Experiment gives unstrained GeO2 (hexagonal, quartz type, P3121) a band gap of 6.6 eV. With HSE06, we obtain for alpha-quartz GeO2 [P3121] (+2.25% shear strain between [1-100] and [11-20]) a calculated band gap Eg of 5.45 eV.

Calculations on tetragonal Y2SiSe [P4/mmm] with HISS+SOC yield a calculated band gap Eg of 0.00 eV.

With LDA, we obtain for tetragonal Ca4GeSe5 [I4] a calculated band gap Eg of 1.75 eV.

Calculations on Ag3P11 [Cm] with HSEsol yield a calculated band gap Eg of 1.37 eV.